| compound | space group | system | theory | remark | work function [eV] |
|---|---|---|---|---|---|
| Al$_{3}$Nb$_{2}$Ni | P6$_{3}$/mmc | (10$\bar{1}$0) surface, 4.4 Å thin film | PBEsol | - | 4.2 |
| Pd3CuGa2 | P4/mmm | (110) surface, 4.4 Å film | LDA | doubtful | 4.9 |